Simulation summary

Compound	Symmetry	System	Functional	Remark	Result
TmPt₈	I4/mmm, #139	-	r²SCAN	-	modulus of rigidity 80 GPa; Young's modulus 216 GPa
SrCu₂SiS₄	P3₁21, #152	-	r²SCAN	-	average electron effective mass 0.52 mₑ
W5Si3-type Cr₅Si₃	-	-	r²SCAN	-	max. atomic moment 2.34 μB; magnetization 0.00 T; unsigned degree of spin polarisation at E_F 0.00 %; energy advantage of parallel spin alignment over the best alternative arrangement -91 meV per magnetic atom
In₃AsSe₆	P1̄, #2	-	r²SCAN+rVV10	-	crystallographic density D_x 5.40 g/cm³; energy relative to competing phases 34 meV per atom; atomisation energy per atom 3.21 eV per atom
BaPdIn2Si	I4mm	-	r²SCAN	-	atomic volume 24.4 Å³/atom
Cd₃O₂S	Cc, #9	-	r²SCAN	-	formation energy per atom -1.02 eV per atom
KBiTe₂	R3̄m, #166	-	HSE	-	calculated band-gap energy 1.60 eV
ScGa₁₁Al₄P₁₆	I4̄2m, #121	-	r²SCANh	-	calculated band-gap energy 2.25 eV
Mg₁₆SbS₁₅	Fmm2, #42	(111) slab	r²SCAN	-	surface energy per unit area 0.59 J/m²
B2 CoBe	-	(100) slab	r²SCAN	-	surface energy per unit area 2.35 J/m²
AgCdVO₄	Pnma, #62	-	an optimally tuned hybrid (PBE-based, with a spin-orbit correction)	-	calculated E_g,dir − E_g,fund (OT hybrid functional) 0.11 eV
Heusler Au2ZrIn	Fm-3m	(331) surface	r²SCAN	-	surface energy per unit area 1.08 J/m²
PaGeAs	I4/mmm, #139	-	r²SCAN	-	lowest energy change on exchanging the positions of two dissimilar atoms 0.85 eV
europium(III) bromide	Cmcm, #63	(011) slab	r²SCAN+rVV10	perhaps lowered by a distortion	surface energy per unit area 0.24 J/m²
Zn₂Ga₂O₅	R3m, #160	(112̄6) slab	r²SCAN	-	surface energy per unit area 1.27 J/m²
Mg₂Pt₂Ga	P3̄m1, #164	-	r²SCAN	-	incompressibility 114 GPa
LaBiO₄	C2/c, #15	-	r²SCAN	-	atomic volume 14.9 Å³/atom
Pt₅Cu₃	R3̄m, #166	H interstitial (Hᵢ)	r²SCAN	sensitive to the k-mesh	H binding energy (one added atom) -0.33 eV
YPd₂In	Fm3̄m, #225	-	r²SCAN	-	incompressibility 114 GPa
Sr₂PdAl₂	C2/c, #15	(110) slab	the study of adsorption in HSE06+D4 (starting from r²SCAN's structures)	-	energy of adsorption of oxygen from D4-corrected HSE06 -2.43 eV
Ca₃SbN	Pm3̄m, #221	-	r²SCAN	-	crystallographic density D_x 3.73 g/cm³; energy relative to competing phases -130 meV per atom; atomisation energy per atom 4.02 eV per atom
Na2Au3Ga5	Cmc21	-	r²SCAN	-	magnetic moment 0.00 μ_B/atom
wurtz-stannite Cu₂MgSiS₄	-	Co interstitial (Coᵢ)	the study of a defect (r²SCAN, against HSE06's band edges)	-	defect formation energy at mid-gap under the most favorable growth conditions 2.60 eV; interstitial E_f at E_F = E_g/2 (elemental chemical potential) 2.38 eV
ordered MgSiAs₀.₅P₁.₅	C2, #5	-	r²SCAN+rVV10	-	formation energy per atom -0.49 eV per atom
Y2PS	R-3m	-	r²SCAN+rVV10	-	atomic volume 21.9 Å³/atom
ZrTi₂Ni₉	R3̄m, #166	-	r²SCAN	-	crystallographic density D_x 8.34 g/cm³; energy relative to competing phases 21 meV per atom; atomisation energy per atom 5.18 eV per atom; DOS(E_F) 0.23 per eV per atom
CaSi2	I41/amd	(105) surface	r²SCAN	-	surface energy per unit area 0.81 J/m²
Ti₄In₂C	I4₁/amd, #141	-	r²SCAN	-	calculated band-gap energy 0.00 eV
La3Ir2	R-3	-	a calculation of the electrons' pair interaction (RPA screening on LDA's bands)	-	dimensionless screened Coulomb repulsion μ 0.29
Li₅AlSi₂O₈	Pc, #7	-	r²SCAN+rVV10	-	calculated band-gap energy 5.78 eV
LiMg₂Ag₂	Cmcm, #63	neutral Mg monovacancy (VMg)	r²SCAN	-	total magnetic moment change ΔM upon vacancy formation 0.00 μB
RbScO₂	P6₃/mmc, #194	(213̄0) slab	r²SCAN	-	surface energy per unit area 0.73 J/m²